formula & system & functional & remark & (+2/+1) charge transition level above the VBM of amorphous InGaZn4O7 [eV] \\
\hline
near-interfacial O_i defect in an a-HfO2/a-InGaZn4O7 stack & d = 1.0 Å from interface 2 into a-InGaZn4O7, bonding: 2 O (q = +2), 2 Hf + 1 Zn (q = -2) & TASK & one site in one model; a metastable level in HSE06; the glass itself may hold the carrier; the same calculation in HSE06 missed its lab check & 0.21 \\